DFT results

compound & symmetry & case & method & remark & result \\
\hline
Co2Ni2Cu & R3m & under biaxial strain of +1.5% in the (0001) plane, other dimensions fixed & LDA & - & density of states within about 0.2 eV of the Fermi level 1.079 states/eV per atom; spin polarisation near the Fermi level -69.08 %; largest spin moment on one atom 1.647 μB; energy relative to the unstrained cell 7.031 meV/atom \\
2H-silver & - & biaxially strained by +0.75% in the (11-20) plane & PBEsol & - & density of states within about 0.2 eV of the Fermi level 0.292 states/eV per atom; mean Fermi velocity 12.87 10⁵ m/s; energy relative to the unstrained cell 0.706 meV/atom; mean in-plane stress, positive in tension 1.050 GPa \\
Ti4Si3Ge & P2/m & biaxially strained by -1.2% in the (001) plane & r²SCAN & - & density of states within about 0.2 eV of the Fermi level 0.495 states/eV per atom \\
CaLi5 & P6/mmm & - & LDA & - & density of states within about 0.2 eV of the Fermi level 0.604 states/eV per atom; shear modulus (Hill average) 9.26 GPa; Young's modulus (Hill average) 23.75 GPa; elastic constant C11 32.16 GPa; elastic constant C12 11.78 GPa; elastic constant C13 12.30 GPa \\
RuAl2B6 & R-3m & - & PBE & - & density of states within about 0.2 eV of the Fermi level 0.446 states/eV per atom \\
ScTiN2 & Pmmn & ε_[010] = -1%, uniaxial & LDA & - & density of states within about 0.2 eV of the Fermi level 0.296 states/eV per atom \\
NbRu & P4/mmm & - & SCAN & - & density of states within about 0.2 eV of the Fermi level 1.046 states/eV per atom; mean Fermi velocity 5.039 10⁵ m/s \\
NbTe2 (niobium ditelluride) & - & 2D form, biaxial strain ε∥ = -1.2% & rSCAN & - & density of states within about 0.2 eV of the Fermi level 0.974 states/eV per atom; energy relative to the unstrained cell 4.242 meV/atom; mean in-plane stress, positive in tension -1.126 N/m \\
Sn2PbSi & P-4m2 & - & LAK & - & density of states within about 0.2 eV of the Fermi level 0.083 states/eV per atom \\
HfSTe & - & sheet, +0.5% biaxial strain in its plane & PBE & doubtful & density of states within about 0.2 eV of the Fermi level 0.155 states/eV per atom \\
LaCo2Si & R-3m & - & PBEsol & - & density of states within about 0.2 eV of the Fermi level 0.879 states/eV per atom; mean Fermi velocity 2.345 10⁵ m/s \\
TaWNi6 & P-6m2 & biaxially strained by -0.8% in the (0001) plane & LAK & - & density of states within about 0.2 eV of the Fermi level 0.503 states/eV per atom \\